Simulation summary

1. In5CoLa in No. 123: PBEsol+DMFT at 600 K with a fixed double counting, paramagnetic paramagnet's gap by DMFT 0.0 eV, mass enhancement by DMFT 1.2, electronic heat capacity coefficient γ by DMFT, per formula unit 7.7 mJ/(mol K²), largest instantaneous local moment along one axis by DMFT 1.42 μB, paramagnet's largest lasting local moment along one axis by DMFT 0.2 μB